{"compound": "PuSe5Y4", "space_group": "Immm", "method": "r2SCAN", "average volume of yttrium atoms by Bader partitioning [Å³]": 16.2, "average volume of plutonium atoms by Bader partitioning [Å³]": 22.1, "average volume of selenium atoms by Bader partitioning [Å³]": 31.1}
{"compound": "MnOSe6Y4", "space_group": "P63mc", "method": "r2SCAN", "density [g/cm³]": 5.71}
{"compound": "YFeRu", "space_group": "Imma", "method": "r2SCAN", "magnetic moment on the yttrium atom [μB]": -0.31, "magnetic moment on the iron atom [μB]": 2.84, "magnetic moment on the ruthenium atom [μB]": 0.66}
{"compound": "Ag2Pd3Y2", "space_group": "C2/m", "method": "r2SCAN", "minimum Y–Pd interatomic distance [Å]": 2.83, "minimum Pd–Ag interatomic distance [Å]": 2.93}
{"compound": "C13H16N4O2", "space_group": "P-1", "method": "r2SCAN+rVV10", "ΔE_hull [meV per atom]": 127, "atomisation energy per atom [eV atom⁻¹]": 4.87, "density [g/cm³]": 1.43}
{"compound": "ScZrRuGa", "space_group": "P4mm", "method": "r2SCAN", "Drude plasma energy ħΩ_p [eV]": 2.53, "root-mean-square Fermi velocity [×10⁵ m/s]": 3.61, "ρλ [×10⁻¹⁶ Ω m²]": 30.3, "ħω_p,min [eV]": 2.10, "highest plasma frequency ωp in any direction [eV]": 3.22, "resistivity scaling figure of merit ρλ for the best axis [×10⁻¹⁶ Ω m²]": 19.7}
{"compound": "C12H10Cl3N2Sb", "space_group": "P-1", "method": "r2SCAN+rVV10", "minimum H–C interatomic distance [Å]": 1.08, "minimum N–C interatomic distance [Å]": 1.34, "first-neighbor distance r(C–C) [Å]": 1.35, "minimum N–Sb interatomic distance [Å]": 2.37, "minimum Sb–Cl interatomic distance [Å]": 2.44, "minimum H–Cl interatomic distance [Å]": 2.58}
{"compound": "zinc thioaluminate", "space_group": "Pm", "method": "HSE06", "calculated energy gap [eV]": 3.0, "experiment": "ZnAl2S4 (layered hexagonal): band gap = 4.36 eV"}
{"compound": "Eu2S3Tl", "space_group": "P-3m1", "method": "r2SCAN+rVV10", "N(EF) including spin-orbit coupling [per eV per atom]": 1.21}
{"compound": "Cl18KNb6U", "space_group": "R3", "method": "r2SCAN+U", "average volume per atom [Å^3/atom]": 26}
{"compound": "BaAuInAl2", "space_group": "I4mm", "method": "r2SCAN", "ΔHf [eV atom⁻¹]": -0.5}
{"compound": "SbSnTi4", "space_group": "I4mm", "method": "r2SCAN", "Drude plasma energy ħΩ_p [eV]": 1.97, "root-mean-square Fermi velocity [×10⁵ m/s]": 2.34, "ρλ [×10⁻¹⁶ Ω m²]": 31.5, "ħω_p,min [eV]": 1.92, "highest plasma frequency ωp in any direction [eV]": 2.06, "resistivity scaling figure of merit ρλ for the best axis [×10⁻¹⁶ Ω m²]": 28.7}
{"compound": "AuNb6Ta", "space_group": "Amm2", "method": "r2SCAN", "C11 [GPa]": 282, "C12 [GPa]": 145, "C13 [GPa]": 146, "C22 [GPa]": 243, "C23 [GPa]": 161, "C33 [GPa]": 245}
{"compound": "BaCo4Cu4O24Sr7", "space_group": "Cm", "method": "r2SCAN+U", "average volume per atom [Å^3/atom]": 11}
{"compound": "Cu2Se2Sr", "space_group": "P-3m1", "method": "r2SCAN", "remark": "elastically unstable", "C11 [GPa]": 115, "C12 [GPa]": 40.6, "C13 [GPa]": 39.1, "C33 [GPa]": 120, "C44 [GPa]": -9.2, "C14 [GPa]": 1.3}
{"compound": "LaMg2Si2", "space_group": "I4/mmm", "method": "r2SCAN", "G [GPa]": 46.9, "Young's modulus (Y) [GPa]": 115, "Poisson ratio": 0.22, "density [g/cm³]": 3.74, "bulk modulus of elasticity [GPa]": 69.2, "universal anisotropy index A^U": 0.06}
{"compound": "Ti5Zn4Ga", "space_group": "P4/mmm", "method": "r2SCAN", "average volume per atom [Å^3/atom]": 15}
{"compound": "IrSi2Y2", "space_group": "P4/mbm", "method": "r2SCAN", "g(EF) [per eV per atom]": 0.49}
{"compound": "lead-tin yellow type I (Pb2SnO4)", "space_group": "P42/mbc", "method": "r2SCAN", "electric field gradient (EFG) Vzz at lead nuclei [×10²¹ V/m²]": -34.5, "asymmetry parameter η of the Pb EFG tensor": 0.42, "electric field gradient (EFG) Vzz at tin nuclei [×10²¹ V/m²]": 7.14, "asymmetry parameter η of the Sn EFG tensor": 0.35}
{"compound": "Ba3CoRu2O9", "space_group": "P-3m1", "method": "r2SCAN+U", "hole effective mass mh* in the (001) plane [m0]": 3.8, "effective mass of holes in the c direction [m0]": 24}
{"compound": "MoRu5Ti6", "space_group": "Immm", "method": "r2SCAN", "450 nm reflectance [%]": 60, "550 nm reflectance [%]": 64, "633 nm reflectance [%]": 61, "650 nm reflectance [%]": 60}
{"compound": "CrIrNi3", "space_group": "P21/m", "method": "r2SCAN", "N(EF) including spin-orbit coupling [per eV per atom]": 1.12, "cohesive energy per atom with spin-orbit coupling (SOC) [eV atom⁻¹]": 4.71}
{"compound": "FSSb", "space_group": "Pnma", "method": "HSE06", "calculated direct band gap [eV]": 2.18, "calculated band-gap energy (incl. SOC) [eV]": 2.02, "calculated spin-orbit-corrected direct band-gap energy [eV]": 2.13}
{"compound": "Cs4H2BrCl", "space_group": "P2/m", "method": "r2SCAN+rVV10", "average Cs Bader charge [e]": 0.80, "average H Bader charge [e]": -0.77, "average Br Bader charge [e]": -0.82, "average Cl Bader charge [e]": -0.85}